Formula  Space group  System  Theory  Remark  Result
bare (111)-oriented palladium surface  -  C atom (bonded to H and 2 C, and to 2 Pd of the surface) of intact adsorbed Ru(EtCp)2, surface coverage 0.95 nm⁻²  r²SCAN+rVV10  partly dissociated, with a bond stretched by over 18%  bond length C-H 1.11 Å; shortest bond length C-C 1.46 Å; longest bond length C-C 1.47 Å; shortest bond length C-Pd (to the surface) 2.22 Å; longest bond length C-Pd (to the surface) 2.45 Å; height above the adsorbate-free surface's top heavy atom 1.9 Å
reaction Hf(CpH)* → Hf* + CpH* on Hf/N-terminated HfN(100)  -  -  rev-vdW-DF2  DFT didn't follow the whole path  Hf-C distance in the transition state (breaking bond) 4.43 Å; magnitude of the transition state's imaginary frequency (rigid slab) 13 cm-1; net Bader charge on the adsorbate in the transition state -0.53 e; zero-point correction to the forward barrier -0.03 eV
amorphous oxide with a metal composition of In:Ga:Zn = 1:1:2  -  Ga atom (neighbours O at 1.86, 1.90, 1.94, 2.05 and 2.07 Å; nearest metal Ga at 2.77 Å; 2.53 Å from the defect) at interstitial H (charge +1; as a hydroxyl; nearest metals Ga at 2.5 Å, In at 2.6 Å, In at 2.7 Å, Ga at 2.9 Å and Zn at 3.0 Å)  r²SCAN ΔSCF  not checked against measurements; a learned potential made the glass; without the cell's charged background, about 0.2 eV higher per unit of positive charge  core-level Ga 2p binding-energy shift (relative to its element's mean in the defect-free film) 0.28 eV
tetragonal ordered Mg0.5Zn0.5Se  P-4m2, no. 115  C_Mg, ordered alloy  DD-RSH-CAM  -  transition level above valence band (+2/+1) 1.53 eV; transition level below conduction band (+2/+1) 2.22 eV; transition level above valence band (+1/-1) 2.27 eV; transition level below conduction band (+1/-1) 1.48 eV; transition level above valence band (-1/-2) 3.02 eV; transition level below conduction band (-1/-2) 0.73 eV
amorphous Si3N4 surface terminated with 4.3 NH2 and 4.3 NH groups per nm²  -  band of the symmetric C-H stretch of CH3 bonded to N (the higher in wavenumber of 2 such; one mode per cell) at the reacting site after the step N-H* + Hf(NMe2)4 → N-Hf(NMe2)3* + HNMe2, cell area 1.2 nm²  rev-vdW-DF2  one small patch, and a learned potential made the glass; the product may have lower forms  mean length of the stretching bonds 1.107 Å
P21/c-phase HfO2 with 12.5% of the cation sites taken by Gd and 6.25% of the anion sites taken by F  -  0 GPa, Hf28Gd4O60F4 quasirandom supercell, single configuration  r²SCAN  not checked against measurements  energy relative to the polar Pca21 phase -46.5 meV per formula unit
ZrSiO4  I41/amd  Al on Si's site next to F on O's site, charge -1, spin 1/2, about Cs symmetry, nucleus: Si with 4 O at 1.61 to 1.63 Å, 3.67 Å from the atom with the most spin, mean of 2 alike  r²SCAN on HSE06 geometries  the isotropic part lacks core polarization  isotropic ²⁹Si hyperfine coupling a -0.91 MHz; axial ²⁹Si hyperfine coupling b (A∥ = a + 2b) -0.67 MHz
ZnF2(101) surface  -  reaction Zn* + F* + Al(CH3)3(g) → Zn(CH3)* + AlF(CH3)2(g) at a top Zn atom (originally bonded to 5 F), 1.32 nm² surface cell  r²SCAN+rVV10  not checked against measurements  reaction energy of the ligand's uptake -0.09 eV
GeCl4 + Ga(CH3)3 → GeCl3CH3 + Ga(CH3)2Cl (gas-phase ligand exchange)  -  -  transition-state theory with Eckart tunneling on ωB97M-V//ωB97X-D3(BJ)  not checked against measurements  log10 of the reaction probability per collision (100 °C, high-pressure limit) -16.6; log10 of the reaction probability per collision (200 °C, high-pressure limit) -14.3; log10 of the reaction probability per collision (300 °C, high-pressure limit) -12.8; log10 of the reaction probability per collision (400 °C, high-pressure limit) -11.6
hydroxylated wurtzite ZnO(0001) with a bridging OH density of 5.6 × 10¹⁴ cm⁻²  -  O atom (in C3H10NOSn; bonded to H and Sn, and to Zn of the surface) of the adsorbed product of the step O-SnMe(NMe2)2* + H2O → O-SnMe(NMe2)(OH)* + HNMe2 (earlier: SnMe(NMe2)3 binds at O-H and loses NMe2 as HNMe2), surface coverage 0.92 nm⁻²  PBEsol ΔSCF on r²SCAN+rVV10 geometries  not checked against measurements; the slab has an unscreened polarization field; the product may have lower forms  core-level O 1s binding-energy shift (relative to O bonded to 2 H in gaseous H2O) -5.23 eV
amorphous Ga-Zn-O with Ga:Zn = 1:1  -  O atom (bonded to 2 Ga and 1 Zn; 3.13 Å from the defect) at interstitial H (charge -1; as H on metal; nearest metals Zn at 1.6 Å, Zn at 1.8 Å, Ga at 2.9 Å, Zn at 3.2 Å and Zn at 3.3 Å)  r²SCAN  such values missed their lab check; a learned potential made the glass; usually not the lowest form at this charge  quadrupole coupling C_Q of ¹⁷O 6.20 MHz; field-gradient asymmetry η 0.60
amorphous In-Zn-O with In:Zn = 1:5  -  O atom (bonded to 4 Zn; 2.87 Å from the defect) at an O vacancy holding one H (charge +1; as H on metal; the missing O was bonded to 2 In and 2 Zn; nearest metals Zn at 2.0 Å, Zn at 2.0 Å, In at 2.2 Å, In at 2.9 Å and Zn at 3.2 Å)  HSE06 on r²SCAN geometries  such values missed their lab check; a learned potential made the glass  quadrupole coupling C_Q of ¹⁷O -1.95 MHz
transition state for the gas-phase ligand-exchange reaction AlH(CH3)2 + TiCl4 → AlH(CH3)Cl + Ti(CH3)Cl3  -  reaction path with 2S+1 = 1  ωB97X-D3(BJ)  -  Al-C distance (breaking bond) 2.81 Å; Al-C Mayer bond order (breaking bond) 0.14; Ti-Cl distance (breaking bond) 3.40 Å; Ti-Cl Mayer bond order (breaking bond) 0.09; Al-Cl distance (forming bond) 2.12 Å; Al-Cl Mayer bond order (forming bond) 1.08
tetragonal Nb4N3  I4/mmm, no. 139  Ge diffusion via vacancies, on the Nb sublattice, in a pair with one Nb vacancy  RPBE on r²SCAN geometries  the same calculation in r2SCAN missed its lab check  activation energy of diffusion at a fixed vacancy concentration 2.94 eV
hydroxylated m-HfO2(-111) surface (OH coverage: 2.3 nm⁻² terminal, 2.3 nm⁻² bridging)  -  band of the antisymmetric Mo-O stretch of O bonded to Hf and Mo (mixed with the bend of OH bonded to two Hf; the lower in wavenumber of 2 such; one mode per cell) at the reacting site after the step O-H* + O-MoO2Cl* → (O)2MoO2* + HCl (earlier: MoO2Cl2 binds at O-H and loses Cl as HCl), cell area 1.3 nm²  rev-vdW-DF2  not checked against measurements; other bonds also changed, which the equation doesn't show; the product may have lower forms  infrared intensity (per cell, field normal to the surface) 3.5 km/mol
the aqueous cleavage of the Zr-O bond of Zr(OH)3-OZr(OH)3 (a cluster model of ZrO2) by H3PO4  -  2 further explicit waters, etchant at 1 mol/L, an alternative to the lowest path found, a path on which the metal first binds the new group  LC-ωPBE-D3(BJ)/SMD//B3LYP-D4  this method missed its lab check; the metal has fewer neighbors than in many solids, so may react far more easily than its film; the metal may hold too few waters; ωB97M-V's barriers on metals are below measured ones; forms with a further bridge, which can be much lower, were left out  Gibbs energy barrier at 25 °C (largest rise from the reactants or any minimum reached first) 58.5 kJ/mol
vitreous GeSe  -  reaction Ge-Se + H2O → Ge-OH + H-Se of one molecule with one Ge-Se bond, for one 2.4 Å Ge–Se bond selected for low product energy, attacked Ge coordinated by 4 Se, leaving Se by 2 Ge, Ge–Se–Ge angle 94°  r²SCAN+rVV10  a learned potential made the glass  zero-point correction to the energy of the molecule beside the bond before it reacts (relative to the free gas and the empty glass) 0.08 eV; zero-point correction to the reaction energy (from the free gas and the empty glass) -0.02 eV
fluorinated silica glass (SiOF) at 7 at.% F (simulated as Si36F8O68)  -  reaction Si-F + H2S → Si-SH + HF of one molecule with one Si-F bond, at one typical bond of length 1.58 Å, where the Si under attack is bound to F at 1.58 Å and three O at 1.61, 1.61 and 1.61 Å, and the departing F to 1 Si  transition-state theory on r²SCAN+rVV10  not checked against measurements; the glass is a bond-switching model; no tunnelling or back reaction  log10 of the prefactor in s⁻¹ (including the zero-point term, 25 °C) 14.2; log10 of the rate constant in s⁻¹ (once the molecule is beside the bond, 400 °C) 5.7; log10 of the rate per bond in s⁻¹ (in equilibrium with the gas at 1 bar, 400 °C) -8.6; log10 of the prefactor in s⁻¹ (including the zero-point term, 400 °C) 13.4; log10 of the rate constant in s⁻¹ (once the molecule is beside the bond, 900 °C) 8.7; log10 of the rate per bond in s⁻¹ (in equilibrium with the gas at 1 bar, 900 °C) -2.7
monoclinic ZrO2  -  Nb_Zr–F_O, most stable configuration of each charge state  HSE  the supercell may bias an open shell's anisotropy; not checked against measurements  change in formation energy at a hydrostatic volume change of -1.5% (charge 0) 30 meV; change in formation energy at a hydrostatic volume change of +1.5% (charge 0) -20 meV; change in formation energy at -2% biaxial strain in the (001) plane (charge 0) -27 meV; change in formation energy at +2% biaxial strain in the (001) plane (charge 0) -18 meV; change in formation energy at -1% strain under uniaxial stress along [100] (charge 0) 18 meV; change in formation energy at +1% strain under uniaxial stress along [100] (charge 0) -18 meV
amorphous Ta2O5 surface with an OH density of 4.7 nm⁻²  -  reaction O-Zr(NMe2)3* + H2O → O-Zr(NMe2)2(OH)* + HNMe2 (co-reactant's ligand exchange; following O-H* + Zr(NMe2)4 → O-Zr(NMe2)3* + HNMe2; the grafted Zr is bonded to two O and one OH of the surface), 1.27 nm² surface cell  transition-state theory on r²SCAN+rVV10  this method missed its lab check on barriers; a higher saddle may lie on the way; one patch of a glass that a learned potential made; the reference surface relaxed to a lower form; the starting fragment isn't quite the equation's  log10 of the rate of crossing the barrier in s⁻¹ (from the gas at 1 Torr, per free site, 100 °C) 1.3; log10 of the rate of crossing the barrier in s⁻¹ (from the gas at 1 Torr, per free site, 200 °C) 1.5; log10 of the rate of crossing the barrier in s⁻¹ (from the gas at 1 Torr, per free site, 300 °C) 1.7; log10 of the rate of crossing the barrier in s⁻¹ (from the gas at 1 Torr, per free site, 400 °C) 1.8; log10 of the rate constant of crossing the barrier in s⁻¹ (from the adsorbed state, 100 °C) 1.6; log10 of the rate constant of crossing the barrier in s⁻¹ (from the adsorbed state, 200 °C) 3.8
zero-bias junction of w-Al0.67Sc0.33N(0001) with Ti-terminated TiN(111) on both sides  -  8 cation planes thick, ordered alloy with zigzag chains of the rarer cation, rock-salt TiN strained to fit the film, abrupt single-domain model, with Sc in place of all the outermost cations at its top interface  LDA on r²SCAN+rVV10 geometries  not checked against measurements; the electrode is strained by up to 5.6%  energy difference between the polarities (polarized up minus down) 0.43 J/m²
amorphous oxide with a metal composition of In:Ga:Zn = 3:1:1  -  O atom (bonded to 3 In and 1 Zn; 3.37 Å from the defect) at an O vacancy (charge +2; the missing O was bonded to 3 In and 1 Zn; nearest metals In at 2.2 Å, In at 2.4 Å, Zn at 2.7 Å, In at 2.7 Å and Zn at 2.9 Å)  r²SCAN  not checked against measurements; a learned potential made the glass; without the cell's charged background, about 0.2 eV higher per unit of positive charge; with the core hole its sign may differ  initial-state O 1s binding-energy shift (relative to its element's mean in the defect-free film) 0.26 eV; initial-state O 1s binding-energy shift (relative to the same atom without the defect) 0.10 eV
the aqueous cleavage of the Si-O bond of Si(OSiH3)2(O⁻)-OSiH3 (a cluster model of SiO2 in an alkali) by water (helped by H3PO4)  -  3 further explicit waters, etchant at 1 mol/L, associative path  ωB97M-V/SMD//B3LYP-D4  this method missed its lab check; in ωB97M-V/SMD it lies below a neighboring minimum, so is no barrier from that side  Gibbs energy of the first transition state relative to the separated reactants (Si-O forms, 25 °C) -4.0 kJ/mol; Gibbs energy of the third transition state relative to the separated reactants (H transfer, 25 °C) -2.2 kJ/mol
sublimation Al2(hmds)2(Me)2(NH2)2(s) → Al2(hmds)2(Me)2(NH2)2(g)  -  molecular crystal, space group P21/c, Z = 2 in the primitive cell, hypothetical structure based on the Ga analogue  PBE0-D4//rev-vdW-DF2  the same calculation in rev-vdW-DF2 missed its lab check on differences between like compounds  static sublimation energy (no vibrations) 136.5 kJ/mol; sublimation enthalpy at 298 K 132.1 kJ/mol; D4 dispersion part of the static sublimation energy 153.5 kJ/mol
CH3CH2OH* → CH3CH2O* + H* on acac-precovered Ir(111) (3.1 acac/nm²)  -  1.61 nm² cell, acac: acetylacetonate  harmonic transition-state theory on optB88-vdW//rev-vdW-DF2  the same calculation in rev-vdW-DF2 missed its lab check on clean surfaces' barriers; the layer has a lower arrangement that the search missed; the layer rearranges into a lower form than its reference; the search may have missed a lower arrangement of the layer  log10 of the forward rate constant in s⁻¹ (200 °C) 6.8; log10 of the forward rate constant in s⁻¹ (300 °C) 7.9; log10 of the forward rate constant in s⁻¹ (400 °C) 8.7
amorphous In-Zn oxide (In:Zn = 5:1)  -  O atom (bonded to 4 In; 3.15 Å from the defect) at interstitial H (charge +1; as a hydroxyl; nearest metals In at 2.6 Å, In at 2.8 Å, In at 2.9 Å, In at 2.9 Å and In at 3.1 Å)  r²SCAN  such values missed their lab check; a learned potential made the glass  quadrupole coupling C_Q of ¹⁷O 2.47 MHz; field-gradient asymmetry η 0.22
bare Ti(0001)  -  ordered monolayer of the amine C10H6F17N (R-NH2 → RNH2*, R = 1H,1H,2H,2H-perfluorodecyl), 2.69 molecules per nm², 1 per cell  rev-vdW-DF2  not checked against measurements; r2SCAN+rVV10's magnetism here may be an artefact  work function of the uncoated surface 4.56 eV
SiO2(0001) (α-quartz, bare, siloxane termination)  -  reaction NH3 → NH2* + H* (dissociative adsorption), 1.44 nm² supercell  r²SCAN+rVV10  not checked against measurements; another bond may react more easily; may be largely strain  reaction energy (from the separated reactants to the product) 1.67 eV
zinc-blende GaAs  F-43m, no. 216  V_As–B_Ga, charge 0, spin 1/2, about Cs symmetry, nucleus: Ga with 4 As at 2.45 to 2.49 Å, 3.92 Å from the atom with the most spin, mean of 2 alike  HSE  this charge is never the stable one; the isotropic part lacks core polarization  isotropic ⁶⁹Ga hyperfine coupling a 48.9 MHz; axial ⁶⁹Ga hyperfine coupling b (A∥ = a + 2b) 1.25 MHz
the reaction AlH3(N(CH3)3)* → AlH2(N(CH3)3)* + H* on Al/Cu-terminated θ-CuAl2(101)  -  -  r²SCAN+rVV10//rev-vdW-DF2  this method puts whole depositions too far uphill; a bond is so stretched that an adsorbate may be little more than its pieces  reaction energy (each species adsorbed separately) -0.42 eV
bare Co(0001)  -  reaction W(CO)5* → W(CO)4* + CO* (further dissociation; following W(CO)6 → W(CO)5* + CO*; the grafted W is bonded to three Co of the surface), 0.84 nm² cell  r²SCAN+rVV10  not checked against measurements; the initial surface has a lower form  reaction energy 0.09 eV; reaction energy (to the product, at the best site found) -0.15 eV
InSb (F-43m) with Zn on 3.12% of the In sites (4.5×10²⁰ cm⁻³)  -  periodic array of neutral dopants, at the undoped r2SCAN+rVV10 lattice, no spin-orbit coupling  LAK on r²SCAN geometries  not checked against measurements  Fermi level below the valence band edge (undoped host with as many holes in jellium) 0.198 eV